Calculated properties

Compound; Case; Functional; Remark; Result
unsupported 8-cation-layer (101) slab cleaved from ferroelectric o-ZrO₂ (Pca21); polar axis along c, 1 × (O → 2 Cl) per face per 37 Å² cell, face polarity as cut; r²SCAN+rVV10; "not checked against measurements; the film left that phase as it relaxed, and what it became depends on the search"; "cation Bader charge averaged over cation layer 7 (layer 1 at the positive polar face) 2.66 e; cation Bader charge averaged over cation layer 8 (layer 1 at the positive polar face) 2.61 e"
unsupported 8-cation-layer (101) slab cleaved from ferroelectric o-Hf₀.₅Zr₀.₅O₂ (Pca21); P ∥ c, alt. Hf/Zr planes, F⁻ ads. on (+) face, O swapped for F on (−) face, 1 each per 37 Å²; r²SCAN+rVV10; not checked against measurements; "cation Bader charge averaged over cation layer 7 (layer 1 at the positive polar face) 2.67 e; cation Bader charge averaged over cation layer 8 (layer 1 at the positive polar face) 2.63 e"
unsupported 7-cation-layer (011) slab cleaved from ferroelectric o-HfO₂ (Pca21); polar axis along c, clean surfaces; r²SCAN+rVV10; "not checked against measurements; it may have no barrier to the lower form; only metastable"; cation Bader charge averaged over cation layer 7 (layer 1 at the positive polar face) 2.61 e
freestanding (210)-oriented film of rocksalt MgO (Fm-3m, 19 cation layers thick); clean surface; r²SCAN+rVV10; not checked against measurements; "average cation Bader charge in cation layer 7 from the surface (averaged over both surfaces) 1.67 e; average cation Bader charge in cation layer 8 from the surface (averaged over both surfaces) 1.67 e; average cation Bader charge in cation layer 9 from the surface (averaged over both surfaces) 1.67 e; average cation Bader charge in cation layer 10 from the surface (averaged over both surfaces) 1.67 e"